{"compound": "LiLuPtSn", "space_group": "F-43m", "method": "hybrid DFT (HSE06)", "cell volume per atom [Å3/atom]": 18.1}
{"compound": "hexagonal Al3PdSr3Ge2", "space_group": "P-62m, No. 189", "system": "same cell size and shape as Ca3PdAl3Ge2", "method": "HLE17", "remark": "doubtful", "average DOS within approximately ±0.2 eV of the Fermi level [states/eV per atom]": 0.397}
{"compound": "half-Heusler ZnLiAs", "system": "at a pressure of 4.5 GPa", "method": "PET-OMat-S (machine-learned potential)", "cell volume per atom [Å3/atom]": 16.5}
{"compound": "tetragonal WLiRbO4", "space_group": "I-4, No. 82", "method": "DFT (r2SCAN)", "cell volume per atom [Å3/atom]": 18.6}
{"compound": "hexagonal AlInPt2Zn4", "space_group": "P-6m2, No. 187", "method": "DFT (PBEsol)", "remark": "without LO-TO splitting", "ω_max(Γ) [cm^-1]": 296}
{"compound": "monoclinic BiCoMgK3O6", "space_group": "C2, No. 5", "method": "PET-OMat-S (machine-learned potential)", "cell volume per atom [Å3/atom]": 14.2}
{"compound": "orthorhombic Be4Te3Se", "space_group": "Amm2, No. 38", "system": "+1% (010) biaxial strain", "method": "AM05", "lowest zone-center optical phonon frequency (negative if imaginary) [cm^-1]": 29.51}
{"compound": "VWRhPt", "space_group": "Pmmm", "method": "DFT-LDA", "cell volume per atom [Å3/atom]": 13.9}